DFT results

According to HSE06-D3(BJ)//r2SCAN+rVV10, the reaction Ta-O-H* + AlMe3 → Ta-O-AlMe2* + CH4 (next cycle's ligand exchange; following O-H* + TaCl5 → O-TaCl4* + HCl and then O-TaCl4* + H2O → O-TaCl3(OH)* + HCl and then O-TaCl3(OH)* + H2O → O-TaCl2(OH)2* + HCl and then O-TaCl2(OH)2* + H2O → O-TaCl(OH)3* + HCl and then O-TaCl(OH)3* + H2O → O-Ta(OH)4* + HCl; the grafted Ta is bonded to one O and one OH of the surface) on (101) surface of α-cristobalite SiO2 with 4.9 Q³ silanols per nm² (A_cell = 1.63 nm²) has a vacuum-aligned lowest empty level of the slab after reaction and purge of any gaseous product of -1.93 eV.

At the HSE06-D3(BJ)//r2SCAN+rVV10 level, the etch step (*Ge)GeH(OH)2 + HCl(g) → *GeH + GeHCl(OH)2(g) (HCl breaking the last Ge-Ge back bond) on Ge(111) with a monolayer of H (one on each outermost Ge atom) (A_cell = 1.25 nm²) (remark: its k-points omit Γ, so the gap may be too wide) shows a lowest unoccupied eigenvalue of the reacted slab, referenced to the vacuum level, with no gas-phase products present of -3.05 eV.

At the HSE06-D3(BJ)//r2SCAN+rVV10 level, the etch step (*Si)(*SiH)2Si• + CHF3(g) → (*Si)(*SiH)2SiF + CHF2(g) (the dangling bond taking F from CHF3) on Si(110), with one H on each top Si atom (1.25 nm² cell) (remark: its k-points omit Γ, so the gap may be too wide) shows a lowest unoccupied eigenvalue of the reacted slab, referenced to the vacuum level, with no gas-phase products present of -3.18 eV.

At the HSE06-D3(BJ)//r2SCAN+rVV10 level, the etch step (*Ge)(*Si)SiF2 + HF(g) + H2O(g) → (*Ge)SiF3 + *SiH + H2O(g) (HF breaking the Si-Si back bond, with H2O as the proton's relay; once the site has reacted with 1 HF) on dimerized Si0.5Ge0.5(100)-(2×1) with all dimer atoms singly capped by hydrogen (reacting Si with initial Si–F 1.60, 1.61 Å, Si–Si 2.35 Å and Si–Ge 2.39 Å, 2.35 Å bond cleaved, 1.22 nm² supercell) (remark: its k-points omit Γ, so the gap may be too wide; one random arrangement of the alloy) shows a lowest unoccupied eigenvalue of the reacted slab, referenced to the vacuum level, with no gas-phase products present of -3.36 eV.